With hybrid DFT (HSE06), we obtain for Mg5S4Te2Zn [P3m1] a calculated minimum direct band gap of 1.731 eV. With DD-RSH-CAM, we obtain for C2F6Hg2O6S2 [P-1] (external pressure of 1.5 GPa) a calculated minimum direct band gap of 6.732 eV. With hybrid DFT (HSE06), we obtain for Li9NTe3 [Pm-3m] a calculated minimum direct band gap of 2.689 eV. With HSE03, we obtain for C6H6IP [P21/m] (uniaxially strained by -2.4% along [010], zero transverse strain) a calculated minimum direct band gap of 3.634 eV. Calculations on ordered FrNa0.5Li0.5Se [P-4m2] with r²SCAN+rVV10 yield a calculated minimum direct band gap of 2.395 eV. With r²SCAN+rVV10, we obtain for PdGeS2Se [C2/m] (+1.5% biaxial strain in the (010) plane, other dimensions held) a calculated minimum direct band gap of 1.590 eV. Calculations on CdLi2STe [P3m1] (biaxially strained by +3% in the (0001) plane) with DD-RSH-CAM yield a calculated minimum direct band gap of 2.716 eV. With hybrid DFT (HSE06), we obtain for CHgN2 [P21/c] a calculated minimum direct band gap of 3.313 eV.